When HfGeN$_{2}$O [I4mm, No. 107] is calculated with HSE, the calculated E$_{g}$ (direct) is 2.223 eV, the Hill shear modulus is 40.25 GPa, the Young's modulus (Voigt–Reuss–Hill average) is 111.6 GPa, the elastic constant C$_{11}$ is 188.2 GPa, the elastic constant C$_{12}$ is 175.2 GPa and the elastic constant C$_{13}$ is 105.0 GPa. When the iron rhodium oxide FeRhO$_{4}$ [I4$_{1}$md, No. 109] is calculated with GGA-PBEsol, the magnetic moment is 0.00 Bohr magnetons per atom. When SrO2 [I4/mmm] (-2% uniaxial strain along [100]) is calculated with r2SCANh, the calculated E$_{g}$ (direct) is 4.308 eV. When La3CuZrS7 [P63] (+1.2% biaxial strain in the (10-10) plane) is calculated with GGA-PBEsol, the volume is 23.2 A^3/atom. We ran r²SCAN on the barium strontium thallium oxide BaSrTl$_{4}$O$_{4}$ [P2/m, No. 10] and found that its calculated bandgap energy is 1.70 eV. When CrCo2PtN [P4/mmm] is calculated with BEEF-vdW (remark: doubtful), the volume is 11.4 A^3/atom. When Mg2NiLi [Fm-3m] is calculated with RPA@r2SCAN, the E$_{form}$ is -0.09 eV/atom. When intermetallic Ba$_{2}$Pd$_{4}$AuBi$_{3}$ [P$\bar{4}$m2, No. 115] is calculated with optPBE-vdW, the mean density of states in a window of roughly ±0.2 eV centred on E$_{F}$ is 0.514 states/eV per atom. We ran r²SCAN on Ga$_{4}$NP$_{2}$As [P3m1, No. 156] (at 7.5 GPa) and found that its unit-cell edge length a is 3.643 angstrom, its c-axis lattice parameter is 12.04 angstrom, its ρ$_{calc}$ is 5.157 g/cc and its average nearest-neighbour interatomic distance is 2.172 angstrom. We ran HSE on NaAs3O4I2 [Amm2] (at 4 GPa) and found that its largest O–ligand distance in the first coordination shell is 2.051 angstrom and its volume change is -8.777 %. When FeSeSN$_{3}$Cl$_{2}$ [P$\bar{1}$, No. 2] is calculated with rev-vdW-DF2, the largest single-site spin moment (m$_{max}$) is 0.935 μ_B. When the niobium selenide Nb$_{2}$Se$_{3}$ [P2$_{1}$/m, No. 11] (under biaxial strain of +3.6% in the (100) plane, other dimensions fixed) is calculated with TM, the mean density of states in a window of roughly ±0.2 eV centred on E$_{F}$ is 0.558 states/eV per atom.